Simulation summary

Task: estimate the r2SCAN+rVV10 result for W substituting for Mo in MoReSn2S8 [P-6m2] (1 in 4) (remark: doubtful: the cells may differ in a second way, such as a distortion that only some of them made, so their differences needn't come from the stated change).
Answer: mean density of states in a window of roughly ±0.4 eV centred on EF 0.190 states/eV per atom

Q: What does PBEsol+SOC give for Pb substituting for Ga in hexagonal URhGa [P-62m] (dopant: Pb, 11.1%)?
A: The mean density of states in a window of roughly ±0.4 eV centred on EF is 1.709 states/eV per atom, the total magnetization of the cell is 12.42 μ_B, the largest atomic spin magnetic moment is 1.436 μ_B and the largest magnitude of the atomic orbital moment μL is 1.517 μ_B.

Q: What does GGA-PBEsol give for Zn substituting for Ge in tetragonal YFeGe [I4/mmm] (on 1 of 10 sublattice sites)?
A: The mean density of states in a window of roughly ±0.4 eV centred on EF is 0.760 states/eV per atom, the spin polarization near the Fermi level is -24.87 %, the total magnetization of the cell is 3.295 μ_B and the largest atomic spin magnetic moment is 0.568 μ_B.

Q: What does GGA-PBEsol give for Fe3Pt2Ni5 [P2/m]?
A: The mean density of states in a window of roughly ±0.4 eV centred on EF is 1.026 states/eV per atom, the spin polarization near the Fermi level is -40.90 % and the largest atomic spin magnetic moment is 2.741 μ_B.

Task: estimate the HSE12s result for trigonal V2W5C2N5 [P3m1].
Answer: mean density of states in a window of roughly ±0.4 eV centred on EF 0.261 states/eV per atom

Q: What does r²SCAN give for triclinic Ir6Cu6Al11Ga [P1] (near configuration)?
A: The mean density of states in a window of roughly ±0.4 eV centred on EF is 0.087 states/eV per atom.

Task: estimate the r2SCAN-L result for the neutral C self-interstitial in trigonal Ti3Ta3C4Si2 [P-3m1] (48 atoms/cell).
Answer: mean density of states in a window of roughly ±0.4 eV centred on EF 0.334 states/eV per atom

Q: What does HSE give for Pd substituting for Ag (12-fold site) in SrAg5Al7 [Imm2] (20% Pd)?
A: The mean density of states in a window of roughly ±0.4 eV centred on EF is 0.252 states/eV per atom.

Q: What does optB88-vdW give for InAl5N3P3 [P3m1]?
A: The mean density of states in a window of roughly ±0.4 eV centred on EF is 0.082 states/eV per atom.

Q: What does r²SCAN give for Ti3Cu2AgS8 [R-3m]?
A: The mean density of states in a window of roughly ±0.4 eV centred on EF is 0.369 states/eV per atom, the isotropic shear modulus μ (Hill approximation) is 25.82 GPa, the E_VRH is 70.63 GPa, the elastic stiffness c11 is 144.6 GPa, the elastic stiffness c12 is 61.14 GPa and the elastic stiffness c13 is 62.45 GPa.

Q: What does r2SCAN+D3(BJ)-ATM+SOC give for rhombohedral In3Se2S2 [R3m]?
A: The mean density of states in a window of roughly ±0.4 eV centred on EF is 0.328 states/eV per atom.

Task: estimate the HSE result for orthorhombic Sr3Mg3In8 [Immm].
Answer: mean density of states in a window of roughly ±0.4 eV centred on EF 0.295 states/eV per atom

Task: estimate the r2SCAN-L result for cubic ScCoGa3 [Pm-3m].
Answer: mean density of states in a window of roughly ±0.4 eV centred on EF 0.476 states/eV per atom

Task: estimate the r2SCAN+SOC result for Au2Cu4Sn5Bi [P3m1].
Answer: mean density of states in a window of roughly ±0.4 eV centred on EF 0.346 states/eV per atom

Task: estimate the r2SCAN+SOC result for the neutral Zn vacancy in tetragonal Zr3AgZn2 [P4/mmm] (24 atoms/cell).
Answer: mean density of states in a window of roughly ±0.4 eV centred on EF 0.810 states/eV per atom

Q: What does rev-vdW-DF2 give for Hf substituting for Ti (site 1 of 5) in trigonal TiAl [P3m1] (on 1 of 20 sublattice sites)?
A: The mean density of states in a window of roughly ±0.4 eV centred on EF is 0.879 states/eV per atom.

Task: estimate the r²SCAN result for Pd substituting for Cu (site 2 of 4) in monoclinic Y3Cu8Ga [Cm] (on 1 of 24 sublattice sites).
Answer: mean density of states in a window of roughly ±0.4 eV centred on EF 0.508 states/eV per atom

Q: What does rev-vdW-DF2 give for Ge substituting for C (next to 4 Si) in trigonal Ta2TiSi2C5 [P3m1] (on 1 of 15 sublattice sites)?
A: The mean density of states in a window of roughly ±0.4 eV centred on EF is 0.307 states/eV per atom.

Q: What does DFT-LDA give for a neutral Sb antisite on the vanadium site in tetragonal NbVGe2Sb2 [P4mm] (24 atoms/cell)?
A: The mean density of states in a window of roughly ±0.4 eV centred on EF is 0.490 states/eV per atom.

Task: estimate the GGA-PBEsol result for O substituting for F (site 1 of 5) in NaZr2TiF11 [C2/m] (1 in 22).
Answer: mean density of states in a window of roughly ±0.4 eV centred on EF 0.264 states/eV per atom, spin polarization near the Fermi level 98.35 %, total magnetization of the cell 3 μ_B and largest atomic spin magnetic moment 1.055 μ_B

Q: What does r²SCAN give for Pt substituting for Cu in cubic CuF3 [Im-3] (on 1 of 8 sublattice sites)?
A: The mean density of states in a window of roughly ±0.4 eV centred on EF is 0.427 states/eV per atom.

Task: estimate the HSE result for rhombohedral TiTa5C3 [R3].
Answer: mean density of states in a window of roughly ±0.4 eV centred on EF 0.295 states/eV per atom

Task: estimate the GAM result for Ru substituting for Fe in tetragonal ScFe4Al8 [I4/mmm] (on 1 of 8 sublattice sites).
Answer: mean density of states in a window of roughly ±0.4 eV centred on EF 0.558 states/eV per atom, spin polarization near the Fermi level -34.64 %, total magnetization of the cell 12.24 μ_B and largest atomic spin magnetic moment 2.020 μ_B

Q: What does HSEsol give for the neutral O vacancy (site 2 of 2) in monoclinic Ti6C2NO3 [C2/m] (36 atoms/cell)?
A: The mean density of states in a window of roughly ±0.4 eV centred on EF is 0.335 states/eV per atom.